Simulation summary

B$_{5}$Na$_{3}$O$_{10}$Sr [P$\bar{1}$]; HSE06; computed energy band gap: 6.42 eV
Ca$_{2}$O$_{6}$SbY [R3]; HSE06; computed energy band gap: 5.63 eV
Ba2PI [R-3m]; HSE06; computed energy band gap: 1.91 eV
Ag$_{4}$CaMg$_{6}$ [P$\bar{6}$m2]; r2SCAN; computed energy band gap: 0.00 eV
Mg$_{7}$Sr$_{2}$ [R$\bar{3}$m]; r2SCAN; computed energy band gap: 0.00 eV
O$_{3}$OsYb [Cmcm]; r2SCAN; computed energy band gap: 0.00 eV
Bi2NiRuO8 [Cmmm]; HSE06; computed energy band gap: 0.87 eV
C10H14MnN4O8 [P-1]; HSE06; computed energy band gap: 2.58 eV
IrRh$_{14}$Zn [Amm2]; r2SCAN; computed energy band gap: 0.00 eV
C$_{7}$H$_{6}$ClFN$_{2}$S [P$\bar{1}$]; HSE06; computed energy band gap: 4.27 eV
CeLi$_{2}$NpSe$_{4}$ [P2/m]; HSE06; computed energy band gap: 1.37 eV
Cl$_{9}$Cu$_{2}$K$_{3}$ [P$\bar{3}$m1]; HSE06; computed energy band gap: 1.16 eV